HfO₂ in Pca2₁, orthorhombic, C incorporated on the O sublattice, charge -1, spin 1/2, on the O site with 4 Hf at a mean 2.18 Å, about C1 symmetry, nucleus: Hf with 6 O at 2.04 to 2.28 Å and 1 C at 2.19 Å, 2.19 Å from the atom with the most spin; PBEsol on HSE06 geometries (remark: the electron may be partly the host's own; the isotropic part lacks core polarization); ¹⁷⁷Hf Fermi contact hyperfine interaction 49.1 MHz; dipolar ¹⁷⁷Hf hyperfine coupling constant T (A∥ = a_iso + 2T) 6.97 MHz